- Hf2SnZrSe8 [P3m1, #156]: rVV10 (remark: doubtful: the gap is so narrow that the bands may be inverted) hole mass (harmonic mean over directions) 0.473 m_e
- BeCdHg2Te4 [P-42m, #111]: revTPSS hole mass (harmonic mean over directions) 0.150 m_e
- gallium orthoarsenate [Cmmm, #65]: mBJ hole mass (harmonic mean over directions) 1.626 m_e
- Cs2SnCl4IBr [I4mm, #107]: PBEsol+D3(BJ)-ATM hole mass (harmonic mean over directions) 0.894 m_e, shear modulus (Hill average) 8.13 GPa, Young's modulus (Hill average) 20.88 GPa, highest zone-centre vibration of the computed cell 284.6 cm⁻¹, energy of mixing from Cs2SnCl4Br2 and Cs2SnCl4I2 in the I4/mmm structure 3.978 meV/atom, Poisson's ratio (Hill average) 0.284
- Hg3PbSe4 [P-43m]: DFT (LDA) (remark: doubtful: the gap is so narrow that the bands may be inverted) hole mass (harmonic mean over directions) 1.241 m_e
- ordered Cs0.4Li0.6H [C2/m, #12]: mTASK hole mass (harmonic mean over directions) 1.343 m_e
- MgCd3S3Se [Pm, #6]: MS1 hole mass (harmonic mean over directions) 0.447 m_e
- AgAlSnTe4 [I-4, #82]: DFT (LDA) hole mass (harmonic mean over directions) 0.186 m_e, shear modulus (Hill average) 17.17 GPa, Young's modulus (Hill average) 43.98 GPa, elastic constant C11 46.78 GPa, elastic constant C12 22.39 GPa
- YSbO4 [I41/amd, #141]: DFT (PBEsol) (remark: doubtful) hole mass (harmonic mean over directions) 1.748 m_e
- NaLi2VS2Se2 [Cmm2, #35]: DFT (r2SCAN) (remark: doubtful) hole mass (harmonic mean over directions) 2.865 m_e
- NaAg3HfS4 [P-43m]: DFT (r2SCAN) hole mass (harmonic mean over directions) 0.770 m_e
- RbLi2ScSb2 [P-3m1]: DFT (PBEsol) hole mass (harmonic mean over directions) 0.320 m_e, shear modulus (Hill average) 20.02 GPa, Young's modulus (Hill average) 48.89 GPa, elastic constant C11 74.01 GPa, elastic constant C12 19.57 GPa